According to r2SCAN meta-GGA, Ba2BiTaO6 (R-3) (at 10 GPa) has a cell parameter a of 5.987 Å, a c lattice constant of 14.30 Å, a ρ of 8.535 g/cm^3, an average nearest-neighbor distance of 2.137 Å, a distance from tantalum to the closest atom in its first coordination shell of 1.970 Å and a largest Ta–ligand distance in the first coordination shell of 1.970 Å.